[DFT-r2SCAN] BNSc₃ (Imm2): maximum on-site magnetic moment = 0.11 Bohr magnetons, saturation magnetic polarisation Js = 0.14 T, absolute spin polarisation at the Fermi level = 12 %
[DFT-PBEsol] CaMoB4 (P6/mmm), wavelength: 800, thickness: 10: chroma C* = 4, solar absorptance of a flat surface = 45 %, visible light transmittance of a film 10 nm thick = 33 %, hyperbolic bandwidth = 0.00 eV, absolute reflectance anisotropy between polarizations at 800 nm = 7 points